Simulation summary

[DD-PBE0 on HSE06 geometries] monoclinic HfO2 (P21/c), Al on Hf's site next to W on Hf's site, charge -1, spin 1, about C1 symmetry, nucleus: W with 7 O at 2.04 to 2.20 Å, part of the defect and with the most spin (remark: transition-metal guests' couplings missed their lab check; much of the isotropic part may be the PAW potential's error; the PAW potential made test molecules' isotropic parts too large; the orbital term is left out, and may be large; the isotropic part lacks core polarization): A_iso(¹⁸³W) = -199 MHz
[DD-PBE0 on HSE06 geometries] InGaZnO4 (IGZO) (P2/m), Li_{Zn}–W_{In}, Ga and Zn ordered in rows, charge +1, spin 1/2, on the In site with 6 O at a mean 2.19 Å, about C1 symmetry, nucleus: W with 6 O at 1.85 to 2.08 Å, part of the defect and with the most spin (remark: transition-metal guests' couplings missed their lab check; sensitive to the k-mesh; much of the isotropic part may be the PAW potential's error; the PAW potential made test molecules' isotropic parts too large; the orbital term is left out, and may be large; the isotropic part lacks core polarization): A_iso(¹⁸³W) = -123 MHz